Calculations on a neutral O vacancy in SrBi2O6 [P-31m] with r2SCAN yield a change of the net moment by a vacancy of 0.00 μB. With r²SCAN+rVV10, we obtain for a neutral Te vacancy in CdAlBiTe [R3m] a change of the net moment by a vacancy of 0.00 μB. With r2SCAN, we obtain for a neutral vacancy on the nitrogen sublattice in N5 Ti8 [C2/m] a change of the net moment by a vacancy of 0.00 μB. Calculations on a neutral vacancy on the indium sublattice in In1 N1 Y2 [Cmcm] with r2SCAN yield a change of the net moment by a vacancy of -0.35 μB.